a free-standing (100) film of 6 cation layers cut from polar orthorhombic (Pca21) ZrO2, polar axis c, with 2 H2O taken up on each face per 26 Å² cell; LDA on r2SCAN+rVV10 geometries (remark: not checked against measurements); E − E_ref (ref.: bulk monoclinic P21/c with isolated H2O at 0 K): -88.0 meV per cation; energy of the parent bulk crystal relative to the bulk monoclinic (P21/c) phase: 40.1 meV per cation